Calculated properties

WC gives Mn2CoAl in F-43m (+3% biaxial strain in the (110) plane, other dimensions held) a net magnetic moment of 1.9 μB/atom. Experiment gives unstrained Mn2CoAl (inverse Heusler, F-43m) a saturation moment per atom of 0.5 μB.